[r²SCAN] FeGaAl (I4mm), neutral Al-on-Fe antisite, 27-atom cell (remark: doubtful): net spin moment of the cell = 0.111 μB, largest spin moment on one atom = 1.160 μB
[GGA-PBEsol] orthorhombic GaNi2AgF8 (Cmmm), neutral missing fluorine atom (2-fold site), supercell of 24 atoms: net spin moment of the cell = 7 μB, largest spin moment on one atom = 1.671 μB
[TASK] cubic ordered Cd0.25Zn0.75O (P-43m), nitrogen incorporated on the oxygen sublattice, on 1 of 16 sublattice sites: net spin moment of the cell = 1 μB, largest spin moment on one atom = 0.525 μB
[r²SCAN] cubic cesium cadmium chloride, neutral missing cadmium atom, supercell of 40 atoms (remark: doubtful: the moment doesn't fit the electron count, so bands are partly filled on this k-mesh): net spin moment of the cell = 0.750 μB, largest spin moment on one atom = 0.046 μB
[LDA] B3 aluminum arsenide, tin incorporated on the aluminum sublattice, on 1 of 16 sublattice sites (remark: doubtful): net spin moment of the cell = 0.083 μB, largest spin moment on one atom = 0.010 μB
[LDA] ZrSiO4 (I41/amd), Mg substituting for Si, 1 in 6: net spin moment of the cell = 1.998 μB, largest spin moment on one atom = 0.248 μB
[r²SCAN] rhombohedral Bi2AuK2Rb3 (R-3m), neutral missing gold atom, supercell of 32 atoms: net spin moment of the cell = 0.999 μB, largest spin moment on one atom = 0.171 μB
[r2SCAN+D3(BJ)-ATM] monoclinic Ba2CN2Br2 (C2/m), tellurium incorporated on the bromine sublattice, on 1 of 8 sublattice sites: net spin moment of the cell = 1 μB, largest spin moment on one atom = 0.641 μB
[GGA-PBEsol] rhombohedral Tl2AgNaF6 (R3), silicon incorporated on the thallium sublattice (6-fold site), on 1 of 6 sublattice sites: net spin moment of the cell = 1 μB, largest spin moment on one atom = 0.232 μB
[r²SCAN] AlN (F-43m), Hf substituting for Al, 3.7% Hf (remark: doubtful): net spin moment of the cell = 0.333 μB, largest spin moment on one atom = 0.020 μB
[r2SCAN+rVV10] orthorhombic ZnNi2SrF8 (Cmmm), sulfur incorporated on the fluorine sublattice (next to 2 Ni and 1 Zn), on 1 of 32 sublattice sites: net spin moment of the cell = 17 μB, largest spin moment on one atom = 1.761 μB
[r2SCAN+rVV10] tetragonal Ca2LiNSe (P4/mmm), carbon incorporated on the nitrogen sublattice, on 1 of 8 sublattice sites: net spin moment of the cell = 1 μB, largest spin moment on one atom = 0.527 μB
[LDA] Zn3Mo2O9 (P21/m), H substituting for O (site 7 of 7), 1 in 18: net spin moment of the cell = 1 μB, largest spin moment on one atom = 0.841 μB
[TASK] M-type gadolinium tantalate, zirconium incorporated on the gadolinium sublattice, on 1 of 4 sublattice sites: net spin moment of the cell = 22 μB, largest spin moment on one atom = 6.752 μB
[HSE] orthorhombic AlGa5N6 (Pmm2), mercury incorporated on the gallium sublattice (site 1 of 3), on 1 of 20 sublattice sites (remark: doubtful): net spin moment of the cell = 0.500 μB, largest spin moment on one atom = 0.160 μB
[vdW-DF2] Sn2Ge3SiN8 (R3m), neutral Sn vacancy (6-fold site), 28-atom cell: net spin moment of the cell = 4 μB, largest spin moment on one atom = 0.548 μB